Simulation summary

compound; space group; case; experimental value; theory; remark; result
orthorhombic ordered Sn0.5Ge0.5S; Pmc21; freestanding sheet, thickness of 5 layers; -; rev-vdW-DF2; doubtful; E_vac − E_VBM 3.51 eV
Al2CuMg; -; film, in (001) orientation,, thickness ≈ 11 Å; -; GGA-PBEsol; -; "lattice parameter a 3.983 Å; cell parameter along the b axis 9.230 Å; mean distance to the closest neighbouring atom 2.522 Å; thickness t measured between outermost atomic centres 9.737 Å"
rhombohedral Mo2As2O(0001) surface; R-3m; t_film = 6.3 Å; -; GGA-PBEsol; -; γ_surf 0.89 J/m2
TiMoCN; P3m1; -; -; r²SCAN; -; "lattice parameter a 2.962 Å; cell length c 5.425 Å"
monoclinic ordered Zn0.6Cd0.4S0.6Se0.4; Cm; -; -; PBE+D3; doubtful: it includes the strain energy of another functional's geometry; ΔE_mix vs. Cm Cd5S3Se2 and Cm Zn5S3Se2 7.928 meV/atom
beta-Sn3N4; P63/m; (0001) surface, 8.7 Å film; -; PET-OMAD-S+D3(BJ) (machine-learned potential); -; γ_surf 1.94 J/m2
orthorhombic ordered Hf0.5Zr0.5Si(0 1 0) surface; Pmc21; t_film = 10.6 Å; -; PW91; -; workfunction 3.90 eV
Mo2SSe3; C2/m; sheet, 2 layers; -; PBE+D3(BJ); -; "mean distance to the closest neighbouring atom 2.464 Å; thickness t measured between outermost atomic centres 9.651 Å; average spacing between neighboring layers 6.289 Å"
wurtzite AlN; P63mc; neutral N vacancy, 48-atom cell; -; GGA-PBEsol; -; "total spin magnetic moment of the cell 0.999 Bohr magnetons; maximum site-projected spin moment 0.086 Bohr magnetons"
trigonal Hg3Cd3S3Te2Se; P31m; -; -; r²SCAN; -; formation enthalpy -0.46 eV/atom
rhombohedral ordered InTe0.5Se0.5; R3m; freestanding sheet, thickness 1 layer; -; PBE+D3(BJ); -; cleavage energy 0.31 J/m2
B1 HfC(0 0 1) surface; -; t_film = 4.7 Å; -; GGA-PBE; -; DOS within ~0.2 eV of E_F 0.129 states/eV per atom
rhombohedral ordered PbS0.6Se0.2Te0.2(11-20) surface; R3m; t_film = 6.4 Å; -; HSEsol; -; calculated direct band gap 1.170 eV
Mg3Sn; P63/mmc; neutral Sn-on-Mg antisite, 24-atom cell; -; GGA-PBEsol; -; DOS within ~0.4 eV of E_F 0.403 states/eV per atom
cubic Ta(1 1 0) surface; Im-3m; t_film = 20.9 Å; work function = 4.8 eV (single crystal, (110) face, linear temperature fit extrapolated to 0 K, thermionic emission); GGA-PBEsol; -; workfunction 4.84 eV
rhombohedral ordered Na0.5Li0.5NbO3; R3; Cl_O defect (site 1 of 2), substitution level 1/24; -; RPBE; -; "total spin magnetic moment of the cell 1 Bohr magnetons; maximum site-projected spin moment 0.386 Bohr magnetons"
trigonal ordered Mg0.25Cd0.5Zn0.25S; P3m1; Fe_Zn defect, substitution level 1/4; -; optB88-vdW; doubtful; total spin magnetic moment of the cell 4 Bohr magnetons
tetragonal Zr3CN2(0 0 1) surface; I4/mmm; t_film = 20.8 Å; -; GGA-PBE; -; workfunction 2.35 eV
monoclinic Pb4Si4C5Ge3; Pm; -; -; GGA-PBEsol; -; formation enthalpy 0.72 eV/atom
monoclinic ordered Hf0.5Zr0.5O2(0 1 0) surface; P21/m; t_film = 7.2 Å; -; SevenNet-l3i5 (machine-learned potential); -; γ_surf 0.89 J/m2
hexagonal Si2CGe(11-20) surface; P63mc; t_film = 8.6 Å; -; GGA-PBEsol; -; electron affinity (EA) 4.34 eV
GaAs; -; (110) film, about 8 Å thick, with N for the outermost As; -; GGA-PBEsol; -; "mean distance to the closest neighbouring atom 2.095 Å; thickness t measured between outermost atomic centres 4.773 Å; distance from a substituent to the closest unsubstituted atom of the slab 1.902 Å"
monoclinic ordered InP0.6As0.4(0 1 0) surface; Cm; t_film = 6.4 Å; -; PET-MAD-S 1.6 (machine-learned potential); -; γ_surf 0.71 J/m2
WNbSe4; -; freestanding sheet; -; DFT-LDA; -; workfunction 5.63 eV